DFT results

Within DFT-PBEsol, monoclinic PdIrCo4Pt2 in No. 10 (superlattice with a 1 + 1 repeat) is found to have a mean Ir–neighbor distance (12 nearest neighbors) of 2.621 Å and a mean Pd–neighbor distance (12 nearest neighbors) of 2.627 Å.
orthorhombic IrPd in No. 47 (superlattice with a 3 + 3 repeat) was studied in DFT-PBEsol, where its mean Ir–neighbor distance (12 nearest neighbors) equals 2.710 Å.